Calculated properties

[transition-state theory with Eckart tunneling on PW6B95-D3(BJ)//ωB97X-D3(BJ)] vapor-phase conversion of SnCl4 and Ga(CH3)3 into Sn(CH3)Cl3 and Ga(CH3)2Cl by exchange of ligands (remark: not checked against measurements): log10 of the rate constant in cm³ molecule⁻¹ s⁻¹ (100 °C, high-pressure limit) = -17.4, log10 of the rate constant in cm³ molecule⁻¹ s⁻¹ (200 °C, high-pressure limit) = -16.9, log10 of the rate constant in cm³ molecule⁻¹ s⁻¹ (300 °C, high-pressure limit) = -16.5, log10 of the rate constant in cm³ molecule⁻¹ s⁻¹ (400 °C, high-pressure limit) = -16.2
[transition-state theory with Eckart tunneling on PBE0-D3(BJ)//ωB97X-D3(BJ)] gas-phase abstraction Cu(P(CH3)3)(acac) + OH → Cu(P(CH2)(CH3)2)(acac) + H2O, acac: acetylacetonate (remark: not checked against measurements; in ωB97M-V at 300 °C it's limited by collisions, so only an upper bound; overstated, as the saddle lies below the reactants; the pair may be trapped as a complex): log10 of the rate constant in cm³ molecule⁻¹ s⁻¹ (100 °C, high-pressure limit) = -9.3, log10 of the rate constant in cm³ molecule⁻¹ s⁻¹ (200 °C, high-pressure limit) = -9.2, log10 of the rate constant in cm³ molecule⁻¹ s⁻¹ (300 °C, high-pressure limit) = -9.2, log10 of the rate constant in cm³ molecule⁻¹ s⁻¹ (400 °C, high-pressure limit) = -9.1